DFT results

Formula; Symmetry; System; Functional; Result
K2GeBr4; C2/m; -; PET-MAD-S 1.6 (machine-learned potential); bulk modulus B 17 GPa
Ta2Pb; I4/mmm, #139; under biaxial strain of -2.4% in the (110) plane; PBEsol+SOC; calculated band-gap energy 0.0 eV